HSEsol gives S (Pnnm) a theoretical energy band gap of 3.11 eV. Measurements on S (native sulfur, Fddd) find a band gap of 2.6 eV (approximate).